Calculated properties

triclinic Sn4Se5S3 [P1]
functional: PET-MAD-S 1.6 (machine-learned potential)
volume: 30.3 Å³ per atom